Simulation summary

Crystal & Space group & Case & Theory & Result \\
\hline
PdPtBi$_2$O$_8$ & P2/m, monoclinic & ε$_{biax}$ = +1% in the (100) plane & DFT-PBEsol & maximum first-shell bond length around oxygen 2.380 Å; strain component in the direction normal to (100) -1.429 % \\
C$_{24}$H$_{20}$O$_4$ & P2$_1$/c, monoclinic & P = 4 GPa & r²SCAN+D3(BJ) & maximum first-shell bond length around oxygen 1.433 Å; relative volume variation -16.05 % \\